First-principles data

crystal	symmetry	case	method	remark	net magnetization [μB/atom]
RbMgMnCl6	C2	(100) surface, 9.8 Å film	r2SCAN+rVV10	-	0.44
NaNiO2 (sodium nickel oxide)	P21/c, monoclinic	(0 1 0) facet, 13.5 Å thin film	r²SCAN	-	0.25
Hf2Au3Cu	-	(110) surface slab, approx. thickness 7 Å, Hg instead of the outermost Au	WC	doubtful: the run may have ended in a false, metastable or unconverged electronic or spin state	0.00
Fe2Si (diiron silicide)	P-62m, hexagonal	(10-10) facet, 22.2 Å thin film	HSE	-	1.57
(0 1 0) Fe3B4 surface	Immm, orthorhombic	5.9 Å thin film	r²SCAN	-	0.67
(1 0 0) CdVO3 surface	Pnma, orthorhombic	21.4 Å thin film	r²SCAN	-	0.20
Mo3MnGa2C2	P3m1	(11-20) surface, 6.0 Å film	GGA-PBEsol	-	0.32
Cs2TlMnCl6	Fm-3m	(110) surface, 14.9 Å film	r2SCAN+rVV10	-	0.40
Co3AgAl4	Im-3m	-	GGA-PBEsol	-	0.16
(1 1 0) BaUTe4 surface	C2/m, monoclinic	11.1 Å thin film	PBEsol+D3(BJ)-ATM	-	0.33
(1 0 0) Rb2NaMnF6 surface	I4/mmm, tetragonal	5.9 Å thin film	r²SCAN	-	0.40
Mn2Ga2Si	P-3m1	(0001) surface, 5.0 Å film	GGA-PBEsol	-	0.92
FeB4 (iron tetraboride)	P63/mmc, hexagonal	-	HSE	-	0.39
HfRhSi	-	(100) film, about 13 Å thick, with Nb for the outermost Hf	HISS	-	0.11
ScMnPb	P-62m, hexagonal	-	r²SCAN	-	1.04
(10-11) Nb7Mn6 surface	R-3m, rhombohedral	8.4 Å thin film	GGA-PBEsol	-	0.67